Calculated properties

compound	symmetry	system	functional	remark	isotropic part of the ²⁹Si hyperfine tensor [MHz]	²⁹Si anisotropic hyperfine parameter b (with A∥ = a + 2b) [MHz]
4H-silicon carbide	-	nearest-neighbor As_{Si}–Ti_{Si} pair, 4H polytype, charge 0, spin 1/2, on the hexagonal site of Si and the quasi-cubic site of Si, about Cs symmetry, nucleus: Si with 4 C at 1.85 to 1.91 Å, 2.96 Å from the atom with the most spin, mean of 2 alike	PBEsol on HSE06 geometries	the isotropic part lacks core polarization	-14.5	-0.62
zircon-type ZrSiO4	-	nearest-neighbor N_{O}–N_{O} pair, charge +1, spin 1/2, about C1 symmetry, nucleus: Si with 3 O at 1.62 Å and 1 N at 1.77 Å, 2.57 Å from the atom with the most spin	DD-PBE0 on HSE06 geometries	a lower, rearranged state exists; the isotropic part lacks core polarization	-65.0	-6.88
α-quartz silica	P3221	nearest-neighbor Zr_{Si}–F_{i} pair, charge 0, spin 1/2, about C1 symmetry, nucleus: Si with 4 O at 1.61 to 1.63 Å, 3.53 Å from the atom with the most spin	DFT-HSE06	the isotropic part lacks core polarization	-0.07	-0.36
c-silicon	-	nearest-neighbor S_{Si}–N_{i} pair, charge 0, spin 1/2, about Cs symmetry, nucleus: Si with 1 S at 2.34 Å and 3 Si at 2.34 to 2.36 Å, with the most spin, mean of 2 alike	r2SCAN on HSE06 geometries	the cell is far too small for this state; the isotropic part lacks core polarization	-47.6	-8.27
theta-alumina	-	nearest-neighbor Hf_{Al}–Si_{Al} pair, charge +1, spin 1/2, on the Al site with 4 O at a mean 1.77 Å and the Al site with 6 O at a mean 1.93 Å, about Cs symmetry, nucleus: Si with 4 O at 1.63 to 1.66 Å, part of the defect, 3.23 Å from the atom with the most spin	r2SCAN on HSE06 geometries	this charge is never the stable one; the isotropic part lacks core polarization	-7.12	-0.31
zinc-blende SiGe	F-43m	nearest-neighbor Sn_{Ge}–V_{Si} pair, an ordered alloy, charge +1, spin 1/2, about Cs symmetry, nucleus: Si with 4 Ge at 2.40 Å, 6.09 Å from the atom with the most spin, mean of 2 alike	DD-PBE0 on HSE06 geometries	sensitive to the k-mesh; the isotropic part lacks core polarization	-6.07	-1.84
beta-silicon nitride	-	nearest-neighbor Hf_{Si}–V_{N} pair, charge -2, spin 1/2, on the N site with 3 Si at a mean 1.74 Å, about Cs symmetry, nucleus: Si with 4 N at 1.71 to 1.75 Å, 5.2 Å from the atom with the most spin, mean of 2 alike	PBEsol on HSE06 geometries	the isotropic part lacks core polarization	-6.11	-0.45
zircon-type hafnium silicate	-	point defect Co_{Hf}, charge +1, spin 3, about C1 symmetry, nucleus: Si with 4 O at 1.59 to 1.67 Å, 3.34 Å from the atom with the most spin	DFT-HSE06	a lower, rearranged state exists; the ground state is unsure; the isotropic part lacks core polarization	4.84	-0.26
sinoite (disilicon dinitride oxide)	-	point defect Mn_{Si}, charge +1, spin 1, about C1 symmetry, nucleus: Si with 1 O at 1.61 Å and 3 N at 1.71 to 1.76 Å, 3.12 Å from the atom with the most spin	PBEsol on HSE06 geometries	the isotropic part lacks core polarization	-8.37	-1.07